DFT results

With vdW-DF3-opt1, we obtain for L12 NbRu3 in Pm-3m an electronic density of states near the Fermi level (within about 0.2 eV) of 1.139 states/eV per atom and an average electron speed at the Fermi level of 4.749 10⁵ m/s.
Calculations on γ-molybdenum monocarbide in P-6m2 with hybrid DFT (HSE06) yield an electronic density of states near the Fermi level (within about 0.2 eV) of 0.156 states/eV per atom and an average electron speed at the Fermi level of 6.278 10⁵ m/s.
Calculations on ZrTi3Co2Pb2 in Pm with r2SCAN+rVV10 yield an electronic density of states near the Fermi level (within about 0.2 eV) of 0.742 states/eV per atom.
Calculations on Zr4Ir2Co in R-3m (at 4 gigapascals) with optPBE-vdW yield an electronic density of states near the Fermi level (within about 0.2 eV) of 0.727 states/eV per atom, a degree of spin polarisation around E_F of 21.59 % and a max. atomic spin moment m_s of 0.932 Bohr magnetons.
Calculations on Ba2RhPdSn4 in Amm2 (at 1.5 gigapascals) with WC yield an electronic density of states near the Fermi level (within about 0.2 eV) of 0.451 states/eV per atom.
With TM, we obtain for Ag2AuSb4 in C2/m (-1% biaxial strain in the (001) plane) an electronic density of states near the Fermi level (within about 0.2 eV) of 0.531 states/eV per atom.
With DFT (r2SCAN), we obtain for Zr5Au4Co in P4/mmm (remark: doubtful) an electronic density of states near the Fermi level (within about 0.2 eV) of 0.822 states/eV per atom.
With DFT-PBEsol, we obtain for Zr2AuGa3 in R-3m (biaxially strained by -1.2% in the (11-20) plane) an electronic density of states near the Fermi level (within about 0.2 eV) of 0.498 states/eV per atom, an E(ε) − E(0) of 4.459 meV per atom and a mean biaxial stress (tension positive) of -3.443 GPa.
With DFT-PBEsol, we obtain for Nb3InC in Cmcm an electronic density of states near the Fermi level (within about 0.2 eV) of 0.512 states/eV per atom.
With DFT (r2SCAN), we obtain for NbRu5Al4 in P4/mmm (at 6 GPa) an electronic density of states near the Fermi level (within about 0.2 eV) of 0.570 states/eV per atom.
Calculations on VMo2S4 in C2/m with DFT-PBEsol yield an electronic density of states near the Fermi level (within about 0.2 eV) of 0.560 states/eV per atom, a degree of spin polarisation around E_F of -11.76 % and a max. atomic spin moment m_s of 1.254 Bohr magnetons.
Calculations on Ba2Zr2N5 in P4/mmm (lattice fixed to that of Ba2Zr2O5) with TASK yield an electronic density of states near the Fermi level (within about 0.2 eV) of 0.784 states/eV per atom.